First-principles data

Task: estimate the HSE06 ΔSCF on r²SCAN+rVV10 geometries result for a surface C atom (bonded to 3 H and Si; 0.7 Å below the surface's top heavy atom; one of 6 alike) of amorphous SiO2 bearing 4.1 silicon-bound CH3 groups per square nanometer (remark: its lab check passed, but had no case like this; one small patch, and a learned potential made the glass).
Answer: core-level C 1s binding energy (from the vacuum level, calibrated to one measured line) 289.33 eV